Crystal & Space group & Theory & Result \\
\hline
Zr2TiPd2In3 & No. 38 & HSE03 & cell volume per atom 19.7 A^3/atom \\
Cu2HgBr3I & No. 1 & B1WC & calculated electronic band gap 1.61 eV \\